Task: estimate the r²SCAN+U+rVV10 result for HgFe2Cl8 (C2/m).
Answer: conduction-band effective mass at 27° from [101̄] 23 m_0, electron effective mass along b 36 m_0 and conduction-band effective mass at 12° from [101] 40 m_0

Q: What does r²SCAN+rVV10 give for SnP2S6 (R3)?
A: The electron eff. mass (ab plane) is 0.42 m_0 and the electron mass parallel to the c-axis is 0.95 m_0.

Task: estimate the r²SCAN+rVV10 result for Cs₂MgNp₂S₆ (C2/m, monoclinic).
Answer: electron effective mass along b 3.4 m_0 and electron m* (∥ a) 9.8 m_0

Task: estimate the r²SCAN+rVV10 result for RbSiHSe3 (C2/m).
Answer: electron effective mass along a direction 8° from [100] 0.32 m_0, electron effective mass along b 0.49 m_0 and electron effective mass at 8° from the normal to the ab plane 1.9 m_0

Q: What does r²SCAN+rVV10 give for RbMgAlSb₂ (C2/m, monoclinic)?
A: The electron effective mass along b is 0.10 m_0, the conduction-band effective mass at 2° from [101̄] is 1.5 m_0 and the conduction-band effective mass at 18° from [101] is 3.6 m_0.

Task: estimate the DFT (r2SCAN) result for LiAm(CN₂)₂ (P2₁/m, monoclinic).
Answer: electron effective mass along a direction 21° from [100] 4.3 m_0, effective electron mass m*_e (∥ [101]) 5.5 m_0 and electron effective mass along b 15 m_0

Q: What does r²SCAN+rVV10 give for FrLiMgS₂ (I4̄m2, tetragonal)?
A: The electron eff. mass (ab plane) is 0.47 m_0 and the electron mass parallel to the c-axis is 0.39 m_0.

Q: What does DFT (r2SCAN) give for CaMgSe2 (R3m)?
A: The electron eff. mass (ab plane) is 0.68 m_0 and the electron mass parallel to the c-axis is 2.5 m_0.

Task: estimate the r²SCAN+rVV10 result for ordered In₀.₇₅Al₀.₂₅Sb (I4̄2m, tetragonal).
Answer: electron eff. mass (ab plane) 0.044 m_0 and electron mass parallel to the c-axis 0.049 m_0

Q: What does DFT (r2SCAN) give for BaMg₂P₂ (I4/mmm, tetragonal)?
A: The electron eff. mass (ab plane) is 0.38 m_0 and the electron mass parallel to the c-axis is 0.32 m_0.

Task: estimate the DFT (r2SCAN) result for CaTaO2N (Pmc21).
Answer: electron effective mass along b 0.79 m_0, electron m* (∥ a) 0.88 m_0 and electron mass parallel to the c-axis 0.96 m_0

Task: estimate the r²SCAN+rVV10 result for CaAsSe₃ (P2₁/c, monoclinic).
Answer: electron mass in a direction 22° away from the perpendicular to the b–c plane 0.75 m_0, electron effective mass along b 3.8 m_0 and effective electron mass m*_e (∥ [101̄]) 5.8 m_0